Simulation summary

Calculations on an O atom (in OH; bonded to H, and to Al and 2 Ru of the surface; one of 2 alike) of reacted H2O2 (split into 2 × OH (on Al and Ru)) on clean RuAl(110) slab (adsorbed at a surface density of 1.00 × 10¹⁴ per cm²) with r2SCAN+rVV10 (remark: other products may be lower) yield a d(O–H) of 0.96 Å, a r(O_ads–Al_surf) of 1.83 Å, a d$_{min}$(O_ads–Ru_surf) of 2.22 Å, a d$_{max}$(O–Ru_surf) of 2.25 Å and a vertical distance above the highest heavy atom of the adsorbate-free surface of 1.3 Å.
Calculations on a surface O atom (bonded to H and 3 Hf; 3.2 Å below the adsorbate-free surface's top heavy atom) beside reacted HI (split into I (on Hf) and H (on O)) on amorphous HfO$_{2}$ with 6.7 OH groups/nm² (adsorbed at a surface density of 0.84 × 10¹⁴ per cm²) with r2SCAN+rVV10 (remark: one small patch, and a learned potential made the glass; other products may be lower) yield a d(O–H) of 0.97 Å, a length of the shortest oxygen–hafnium bond of 2.23 Å and a d$_{max}$(O–Hf) of 2.54 Å.
Calculations on a surface O atom (bonded to H and 2 Al, and to Al of the adsorbate; donating 2 H bonds to O; 0.1 Å above the adsorbate-free surface's top heavy atom) beside the adsorbed product of the step O-AlMe2* + O3 → O-AlMe(OOOMe)* (earlier: AlMe3 monomer binds at O-H and loses Me as CH4) on hydroxylated α-Al$_{2}$O$_{3}$(0001) slab carrying 15.3 bridging OH groups per square nanometer of surface (adsorbed at a surface density of 0.73 × 10¹⁴ per cm²) with r2SCAN+rVV10 (remark: the product may have lower forms) yield a d(O–H) of 0.99 Å, a length of the shortest oxygen–aluminum bond of 1.86 Å, a d$_{max}$(O–Al) of 2.19 Å, an O–Al bond length to the adsorbate of 1.90 Å and a min. donated HB length (H···O) of 1.96 Å.
With r2SCAN+rVV10, we obtain for a surface O atom (bonded to H and Si, and to Zr of the adsorbate; level with the adsorbate-free surface's top heavy atom) beside the adsorbed product of the step O-ZrCl3* + NH3 → O-ZrCl2(NH2)* + HCl (earlier: ZrCl4 binds at O-H and loses Cl as HCl) on (101) surface of α-cristobalite SiO$_{2}$ with a single-silanol density of 4.9 nm⁻² (adsorbed at a surface density of 0.61 × 10¹⁴ per cm²) (remark: the product may have lower forms) a d(O–H) of 0.97 Å, a d(O–Si) of 1.67 Å and an O–Zr bond length to the adsorbate of 2.41 Å.
Calculations on an O atom (in C5H14AlO; bonded to H, C and Al; donating an H bond to O) of reacted AlMe2(OiPr) (turned into C5H14AlO (with H from the slab, on O)) on O/TiN(111) (1 ML in bulk-continuation N sites, 1/3 of the O present as OH) (adsorbed at a surface density of 1.08 × 10¹⁴ per cm²) with r2SCAN+rVV10 (remark: an idealized termination; other products may be lower) yield a d(O–H) of 1.04 Å, a d(O–C) of 1.46 Å, a d(O–Al) of 1.85 Å, a donated H-bond length (H···O) of 1.43 Å and a vertical distance above the highest heavy atom of the adsorbate-free surface of 2.1 Å.
With r2SCAN+rVV10, we obtain for an O atom (bonded to H and C, and to Ti of the surface) of intact adsorbed iPrOH on clean C54-TiSi$_{2}$(001) (adsorbed at a surface density of 0.64 × 10¹⁴ per cm²) (remark: the thin slab distorts; the surface is metastable, as it has a lower form) a d(O–H) of 0.97 Å, a d(O–C) of 1.46 Å, a r(O_ads–Ti_surf) of 2.12 Å and a vertical distance above the highest heavy atom of the adsorbate-free surface of 2.2 Å.
With r2SCAN+rVV10, we obtain for a surface O atom (bonded to H and 2 Sn; donating an H bond to O; 0.7 Å below the surface's top heavy atom; one of 6 alike) of hydroxylated rutile SnO2(110), with 4.7 terminal OH and 4.7 bridging OH per nm² a d(O–H) of 1.00 Å, a length of the shortest oxygen–tin bond of 2.10 Å, a d$_{max}$(O–Sn) of 2.11 Å and a donated H-bond length (H···O) of 1.73 Å.
With r2SCAN+rVV10, we obtain for an O atom (bonded to H and C, and to Al of the surface) of intact adsorbed HCOOH on clean NiAl(110) slab (adsorbed at a surface density of 1.08 × 10¹⁴ per cm²) a d(O–H) of 0.97 Å, a d(O–C) of 1.57 Å, a r(O_ads–Al_surf) of 1.89 Å and a vertical distance above the highest heavy atom of the adsorbate-free surface of 1.9 Å.
Calculations on a surface O atom (bonded to H and Ga, and to Hf of the adsorbate; 0.7 Å below the adsorbate-free surface's top heavy atom) beside intact adsorbed HfCl4 on amorphous InGaZnO4 with 6.9 OH per nm² (coverage 0.86 per nm²) with r2SCAN+rVV10 (remark: one small patch, and a learned potential made the glass; the surface is metastable, as it has a lower form; a bond of the surface opens) yield a d(O–H) of 0.97 Å, a d(O–Ga) of 1.85 Å and an O–Hf bond length to the adsorbate of 2.20 Å.
Calculations on an O atom (bonded to H and C, and to 2 Mo of the surface) of intact adsorbed hexafluoroacetylacetone (enol) on Mo(110) (clean surface) (adsorbed at a surface density of 0.89 × 10¹⁴ per cm²) with r2SCAN+rVV10 yield a d(O–H) of 0.98 Å, a d(O–C) of 1.46 Å, a d$_{min}$(O_ads–Mo_surf) of 2.31 Å, a d$_{max}$(O–Mo_surf) of 2.56 Å and a vertical distance above the highest heavy atom of the adsorbate-free surface of 2.0 Å.
With r2SCAN+rVV10, we obtain for a surface O atom (bonded to H and In, and to Hf of the adsorbate; 0.8 Å above the adsorbate-free surface's top heavy atom) beside the adsorbed product of the step O-H* + Hf(NMe2)4 → O-Hf(NMe2)3* + HNMe2 on bixbyite-phase In$_{2}$O$_{3}$(111) after hydroxylation, with 3.4 OH/nm² in bridging positions (adsorbed at a surface density of 0.56 × 10¹⁴ per cm²) (remark: the product may have lower forms) a d(O–H) of 0.96 Å, a d(O–In) of 2.16 Å and an O–Hf bond length to the adsorbate of 2.21 Å.
Calculations on a surface O atom (bonded to H and Zr; accepting an H bond from O; 0.8 Å above the adsorbate-free surface's top heavy atom) beside intact adsorbed EtOH on (-111)-oriented monoclinic ZrO$_{2}$ after surface hydroxylation (4.5 × 10¹⁴ OH/cm² in bridging sites) (adsorbed at a surface density of 0.75 × 10¹⁴ per cm²) with r2SCAN+rVV10 (remark: a bond of the surface opens) yield a d(O–H) of 0.96 Å, a d(O–Zr) of 2.13 Å and a H···A hydrogen-bond length (accepted from O) of 1.47 Å.
Calculations on a surface O atom (bonded to H and Ta; donating an H bond to O; 1.2 Å below the surface's top heavy atom; one of 3 alike) of amorphous Ta$_{2}$O$_{5}$ with 4.7 OH groups/nm² with r2SCAN+rVV10 (remark: one small patch, and a learned potential made the glass; the surface is metastable, as it has a lower form) yield a d(O–H) of 0.98 Å, a d(O–Ta) of 1.90 Å and a donated H-bond length (H···O) of 1.95 Å.
Calculations on a surface O atom (bonded to H and 2 Zn; accepting an H bond from O; 0.3 Å above the adsorbate-free surface's top heavy atom) beside reacted HBr (split into Br (on Zn) and H (on O)) on (0001)-oriented wurtzite-phase ZnO, surface-hydroxylated to 5.6 bridging OH groups/nm² (adsorbed at a surface density of 0.92 × 10¹⁴ per cm²) with r2SCAN+rVV10 (remark: the slab has an unscreened polarization field; other products may be lower) yield a d(O–H) of 0.96 Å, a length of the shortest oxygen–zinc bond of 2.04 Å, a d$_{max}$(O–Zn) of 2.23 Å and a H···A hydrogen-bond length (accepted from O) of 1.61 Å.
With r2SCAN+rVV10, we obtain for a surface O atom (bonded to H and Ga, and to Hf of the adsorbate; level with the adsorbate-free surface's top heavy atom) beside the adsorbed product of the step O-H* + HfCl4 → O-HfCl3* + HCl on GaAs(110) with 1 ML of OH on Ga and 1 ML of H on As (1 ML = one per top-layer atom of that element) (adsorbed at a surface density of 0.74 × 10¹⁴ per cm²) (remark: the surface is metastable, as it has a lower form; the product may have lower forms) a d(O–H) of 0.97 Å, a d(O–Ga) of 1.88 Å and an O–Hf bond length to the adsorbate of 2.25 Å.
Calculations on an O atom (in C2H4O2; bonded to H and C) of reacted acetic acid (inserted into a surface Si-Si bond) on F-terminated Si(100)-(2×1) (one F per dimer atom) (adsorbed at a surface density of 0.85 × 10¹⁴ per cm²) with r2SCAN+rVV10 (remark: other products may be lower) yield a d(O–H) of 0.97 Å, a d(O–C) of 1.41 Å and a vertical distance above the highest heavy atom of the adsorbate-free surface of 0.1 Å.
Calculations on a surface O atom (bonded to H and Si; level with the surface's top heavy atom; one of 4 alike) of OH/H-terminated Si$_{0.5}$Ge$_{0.5}$(100) (OH on Si and H on Ge of each dimer, alternating sides along the row) with r2SCAN+rVV10 (remark: one random arrangement of the alloy) yield a d(O–H) of 0.96 Å and a d(O–Si) of 1.66 Å.
With r2SCAN+rVV10, we obtain for an O atom (in C2H2F3O2; bonded to H and C) of reacted CF3COOH (turned into C2H2F3O2 (with H from the slab, on Ru)) on (0001) surface of ruthenium with every fcc hollow occupied by one hydrogen atom (adsorbed at a surface density of 0.99 × 10¹⁴ per cm²) (remark: other products may be lower) a d(O–H) of 0.97 Å, a d(O–C) of 1.38 Å and a vertical distance above the highest heavy atom of the adsorbate-free surface of 3.4 Å.
With r2SCAN+rVV10, we obtain for an O atom (in OH; bonded to H, and to 3 Ta of the surface) of reacted H2O (split into OH (on Ta) and H (on Ta)) on bare Ta(110) (coverage 0.81 per nm²) (remark: other products may be lower) a d(O–H) of 0.96 Å, a d$_{min}$(O_ads–Ta_surf) of 2.18 Å, a d$_{max}$(O–Ta_surf) of 2.23 Å and a vertical distance above the highest heavy atom of the adsorbate-free surface of 1.3 Å.
With r2SCAN+rVV10, we obtain for an O atom (in OH; bonded to H, and to Si of the surface) of reacted HCOOH (split into OH (on Si) and CHO (on Co and Si)) on clean CoSi$_{2}$(111) surface with Si–Co–Si trilayer termination (adsorbed at a surface density of 0.91 × 10¹⁴ per cm²) (remark: other products may be lower) a d(O–H) of 0.96 Å, a r(O_ads–Si_surf) of 1.66 Å and a vertical distance above the highest heavy atom of the adsorbate-free surface of 1.7 Å.